Gd2CCl (space group R-3m) | DFT-r2SCAN | interband ε2 (3 eV) 6.6 | interband ε2 (5 eV) 5.6
Sc2MgPd (space group P4/mmm) | DFT-r2SCAN | interband ε2 (0.5 eV) 80 | interband ε2 (0.75 eV) 39 | interband ε2 (1 eV) 27 | interband ε2 (1.25 eV) 23 | interband ε2 (1.5 eV) 19 | interband ε2 (2 eV) 13
Sc4BiAsTe2 (space group P2/m, no. 10) | DFT-r2SCAN | interband ε2 (3 eV) 11 | interband ε2 (5 eV) 8.7
NiAl2Si2 (space group Immm, no. 71) | DFT-r2SCAN | interband ε2 (3 eV) 22 | interband ε2 (5 eV) 10
CaAu2Al (space group R-3m) | DFT-r2SCAN | interband ε2 (3 eV) 5.8 | interband ε2 (5 eV) 5.9
YMgIn (space group P-62m) | DFT-r2SCAN | interband ε2 (3 eV) 13 | interband ε2 (5 eV) 6.3
MgSnSb (space group Cm) | r²SCAN+rVV10 | interband ε2 (3 eV) 20 | interband ε2 (5 eV) 7.3
LaOs2Si2 (space group I4/mmm) | DFT-r2SCAN | interband ε2 (3 eV) 10 | interband ε2 (5 eV) 10